transition-state theory on r2SCAN+rVV10 gives RuO4 adsorbed on a full inhibitor layer of acetic acid (bound by AcOH + OH* → C2H3O2* + H2O; 3.4 per nm²), less one molecule per cell, on a-SiO$_2$ (4.1 OH/nm²) (10 Pa gas pressure, 1.45 nm² cell) (remark: not checked against measurements; one patch of a glass that a learned potential made; the slab has a lower form; with estimated vibrations) a log10 θ$_{eq}$ of the intact molecule at 250 °C, neglecting reactions of -7.0.